When layer of B adatoms on the (100) surface of Rh (1.16 nm² cell) is calculated with rev-vdW-DF2 (remark: the surface itself rearranges; may be far too high, as forms that rebuild the surface were set aside), the work function of the adsorbate-covered surface at 23.2 per nm² is 5.35 eV and the average QTAIM (Bader) charge per adsorbate at 23.2 nm⁻² is 0.12 e.